Si2H6/Si(100)-(2×1) with OH and H on opposite ends of each dimer and every OH on the same side of the row, coverage 0.85 per nm², reacted: split into SiH3 (on Si) and SiOH4 (with OH from the surface, unbound), 1 Si-Si bond opened by RPBE-D3//r2SCAN+rVV10 (remark: not checked against measurements; other products may be lower) => reactive chemisorption energy, gas-phase reference (negative = exothermic) -0.73 eV
Mo(EtCp) adsorbed on Mo(110) by rev-vdW-DF2 => Bader charge on the adsorbate (net) -1.10 e, ΔWF on adsorption, 1.12 nm² per adsorbate -1.10 eV, top harmonic vibrational frequency of the adsorbed species 3091 1/cm
SiO2/Si0.75Ge0.25(001) system with the in-plane lattice parameter fixed to that of Si, Si atom (bonded to 3 O at 1.63 to 1.65 Å and 1 Si at 2.47 Å; 1.4 Å from the defect's centre; 5.9 Å into the amorphous SiO2 from the interface) at an O vacancy (charge 0; 5.6 Å into the amorphous SiO2 from the interface) in a stack by r2SCAN ΔSCF on HSE06 geometries (remark: atoms' shifts narrowly missed their lab check; one small model of the interface; the alloy is an ordered stand-in; the frozen core made Si's shifts 12% too large in test molecules) => Si 2p BE shift vs. the same atom without the defect -0.63 eV
β-Si3N4(0001) with 6.0 NH2 and 6.0 NH per nm², band of the antisymmetric Si-N stretch of NH bonded to two Si (one mode per cell) at the reacting site after the step N-H* + SiMe3Cl → N-SiMe3* + HCl, 1.5 nm² cell by r2SCAN+rVV10 (remark: the product may have lower forms) => mean length of the bonds involved in the stretch 1.718 Å, Cartesian spring constant between the bonded atoms along the internuclear axis 19.8 eV/Å², contrib. of named motion to band 70 %
bond scission in adsorbed SiH2Cl yielding SiH2* + Cl* on the Si/Ti-terminated (131) plane of the C54 polymorph of TiSi2 (Miller indices for a < b < c) by harmonic transition-state theory on rev-vdW-DF2 (remark: this method missed its lab check on barriers) => log10 of the forward rate constant in s⁻¹ at 200 °C 12.2, log10 of the forward rate constant in s⁻¹ at 300 °C 12.3, log10 of the forward rate constant in s⁻¹ at 400 °C 12.4, log10 k_b (s⁻¹ per site, unit coverages) at 300 °C 3.8
pseudomorphic Os overlayer on Zn(0001) by r2SCAN+rVV10 => pseudomorphic strain of the layer relative to its own hexagonal close-packed (0001) plane (positive when stretched) -5.0 %
the gas-phase ion-pair formation e⁻ + BCl2(NH3) → BCl(NH3)⁺ + Cl⁻ + e⁻ by r2SCAN-D4//ωB97X-D3(BJ) (remark: not checked against measurements) => thermodynamic threshold (T = 0 K) 7.36 eV
2-atom Ru cluster on α-cristobalite SiO2(101) at 4.9 F nm⁻², unreacted adsorbed state by HSE06+D3(BJ)//r2SCAN+rVV10 (remark: the same calculation in r2SCAN+rVV10 missed its lab check; rests on an intact structure that is metastable against reacting with the surface) => energy of the heaped or upright form less the flat-lying form 0.03 eV
polar orthorhombic (Pca21) ZrO2 with Bi on 6.25% of the cation sites and compensating vacancies on 1.56% of the O sites, stress-free, one quasi-random Zr30Bi2O63 cell, single domain, axis 1 the long one and 3 along the polarization as counted from fluorite by hybrid DFT (HSE06) (remark: not checked against measurements) => C44 84 GPa, C55 72 GPa, C66 106 GPa
an isolated pair of neutral S and Kr atoms, lowest electronic state found, classical scattering by the repulsive part of the potential, by centre-of-mass energy by scalar-relativistic CCSD(T) (remark: not checked against measurements) => σ_MT(E = 100 eV) 3.98 Å², σ_MT(E = 300 eV) 2.33 Å², σ_MT(E = 1000 eV) 1.11 Å²
the gas-phase reaction GaH2(OEt) → GaH3 + MeCHO by PBE0-D3(BJ) (remark: not checked against measurements) => reaction enthalpy ΔH_r at T = 298 K 131.0 kJ/mol, reaction entropy at 298 K and 1 bar 143 J/(mol K)
m-phase ZrO2 (P21/c) with a germanium content of 12.5% of all cations, cell and ions relaxed to zero stress, single Zr28Ge4O64 SQS cell by r2SCAN+rVV10 (remark: the monoclinic phase is strongly distorted) => ECN of Ge 4.7, average bond distance of Ge to its bonded neighbors 1.847 Å, ECN of Zr 6.4, average bond distance of Zr to its bonded neighbors 2.127 Å, ECN of O 2.9, average bond distance of O to its bonded neighbors 2.075 Å
gas-phase dissociative electron attachment e⁻ + WF5(SMe) → WF4(SMe)⁻ + F by ωB97M-V//ωB97X-D3(BJ) (remark: not checked against measurements; a ground state's spin is unsure) => thermodynamic threshold (T = 0 K) 2.12 eV
a-InGaZnO (In:Ga:Zn = 5:1:3), Zn atom (with a share of the trapped electrons; neighbours O at 1.97, 2.02 and 2.04 Å; nearest metal Zn at 2.51 Å; 1.67 Å from the defect) at an O vacancy (charge 0; the missing O was bonded to 2 In and 2 Zn; nearest metals Zn at 1.7 Å, Zn at 1.8 Å, In at 2.4 Å, In at 2.7 Å and Zn at 2.7 Å) by DFT (r2SCAN) (remark: not checked against measurements; a learned potential made the glass; with the core hole its sign may differ) => initial-state Zn 1s core-level shift (CLS) from the mean Zn binding energy in the defect-free film 0.86 eV, initial-state Zn 1s core-level binding energy shift relative to the same atom in the defect-free structure 0.65 eV
Si-terminated fluorite CoSi2(111) / C11b MoSi2(110) junction, stacking listed from the bottom, 4:3 coincidence supercell, up to 2.2% strain, close-packed rows aligned by PBEsol + Landauer transport (remark: the same calculation in r2SCAN missed its lab check on sharp joins of pure metals; an idealized interface; sensitive to the cell, as the crystal has few channels; a lower structure may exist) => RA product 8.99 fΩ m², average electron backscattering probability at the interface for incidence from the lower CoSi2 91.1 %, mean electron reflection probability for incidence from the upper MoSi2 40.2 %, G/A (Landauer) 0.07303 ×10¹⁵ S/m²
β-Ga2O3 in C2/m, Te on O's site, on the O site with 3 Ga neighbours at a mean 1.91 Å, net spin 0 μB at charge +2 and 1 μB at charge +1 by DD-r2SCAN (remark: a lower electronic state was found; one charge is never the lowest (negative U); one vibration describes it poorly; such values missed their lab check) => mean number of phonons emitted (Huang–Rhys factor) on relaxing in charge state +2 from the charge +1 geometry 42, energy of the effective phonon mode at charge +2, 1D configuration coordinate for the +2/+1 transition 44 meV, mean number of phonons emitted (Huang–Rhys factor) on relaxing in charge state +1 from the charge +2 geometry 57, energy of the effective phonon mode at charge +1, 1D configuration coordinate for the +2/+1 transition 32 meV
Cl_O in the TiN(001)–m-ZrO2(010)–TiN(001) capacitor stack with 5.5 surplus O per nm², site coordinated to 1 Ti and 2 Zr, 2.1 Å from the electrode's surface plane at interface 1, 9.2×10¹³ cm⁻² by DFT-PBEsol (remark: one site in one model; not checked against measurements) => defect formation energy at the electrode Fermi level, referenced to Cl2 and O2 molecules 2.69 eV
monoclinic hafnia, Ir_Hf, lowest-energy configuration for each charge state by DFT (r2SCAN) (remark: the spin is unsure; not checked against measurements) => relaxation volume in charge state +1 with the Fermi level at the valence band maximum -5.1 Å3, relaxation volume for q = +1, E_F at the CBM -4.3 Å3, gradient of formation energy against tensile biaxial strain, (001) plane, charge +1, p-type limit (E_F at VBM) 76 meV/%, slope of defect formation energy vs. tensile strain, uniaxial stress along [100], charge +1, Fermi level at the valence band edge 42 meV/%
the aqueous equilibrium [SbF3(OH)]⁻ + H2O ⇌ [SbF3(OH)2]²⁻ + H⁺ by ωB97M-V/SMD//B3LYP-D4 with 12 explicit outer waters plus a DLPNO-CCSD(T) correction found without them (remark: the same calculation in ωB97M-V/SMD missed its lab check; the method's mean absolute error on like measurements is 1.9 log units) => pKa (25 °C) 10.7
adsorbed Au3 cluster on the basal plane of monolayer 1T-HfS2, lowest-energy geometry found, no chemical reaction with the support by DFT-PBEsol (remark: the same calculation in r2SCAN+rVV10 missed its lab check) => energy per atom relative to the bulk metal 1.41 eV, binding energy per atom relative to free atoms (positive = bound) 2.32 eV
solid Mn2(CO)10, molecular crystal, space group C2/c, 2 formula units per primitive cell by r2SCAN-D4//rev-vdW-DF2 (remark: the same calculation in rev-vdW-DF2 missed its lab check on differences between like compounds; melting and decomposition are ignored; this method overstates metal-organics' vapor pressures, on average over tenfold) => base-10 logarithm of the vapor pressure in Pa at -50 °C -2.9, base-10 logarithm of the vapor pressure in Pa at 0 °C 0.7, base-10 logarithm of the vapor pressure in Pa at 25 °C 2.0, base-10 logarithm of the vapor pressure in Pa at 50 °C 3.1, equilibrium sublimation temperature at p = 1 Torr 301 K
H2S(ads) on clean Au(111), not dissociated, surface concentration 0.86E14 cm-2 by rev-vdW-DF2 (remark: the same calculation in r2SCAN+rVV10 missed its lab check; the real surface's reconstruction is left out) => ΔE_ads (negative means binding) -0.45 eV
the reaction CCCHCHCCC* → CCHCHCC* + C2* on Ru(0001) by harmonic transition-state theory on optB88-vdW//rev-vdW-DF2 (remark: the same calculation in rev-vdW-DF2 missed its lab check on barriers; the barrier may be too low, as DFT didn't follow the whole path) => log10 of the forward rate constant in s⁻¹ at 200 °C 1.1, log10 of the forward rate constant in s⁻¹ at 300 °C 3.2, log10 of the forward rate constant in s⁻¹ at 400 °C 4.6, log10 k_b (s⁻¹ per site, unit coverages) at 300 °C 2.6
Σ3 [1-10] asymmetric tilt grain boundary with boundary planes (77-2) and (1 1 10) in bcc Ta by RPBE (remark: the same calculation in r2SCAN missed its lab check) => GB energy 0.999 J m-2